Calculated properties

When the C-Ge pair (C_N–Ge_Al) in aluminium nitride (charge -1, spin 1/2, about Cs symmetry, nucleus: N with 3 Al at 1.86 to 1.87 Å and 1 Ge at 2.05 Å, 2.05 Å from the atom with the most spin) is calculated with HSE06 (remark: this charge is never the stable one), the isotropic ¹⁴N hyperfine coupling a is 64.4 MHz, the axial ¹⁴N hyperfine coupling b (A∥ = a + 2b) is 5.30 MHz, the quadrupole coupling eQVzz/h of ¹⁴N is 1.18 MHz, the field-gradient asymmetry η is 0.44, the net spin on the atom (in its Voronoi cell) is 0.126 electrons and the net s spin on the atom (in its PAW sphere) is 0.021 electrons. When N on B's site next to N on B's site in h-BN (P63/mmc) (at the measured lattice, charge -1, spin 1/2, about C1 symmetry, nucleus: N with 2 N at 1.42 Å, part of the defect and with the most spin) is calculated with HSE06 (remark: a lower, rearranged state exists), the isotropic ¹⁴N hyperfine coupling a is 49.5 MHz, the axial ¹⁴N hyperfine coupling b (A∥ = a + 2b) is 35.4 MHz, the quadrupole coupling eQVzz/h of ¹⁴N is 5.03 MHz, the field-gradient asymmetry η is 0.26, the net spin on the atom (in its Voronoi cell) is 0.575 electrons and the net s spin on the atom (in its PAW sphere) is 0.024 electrons.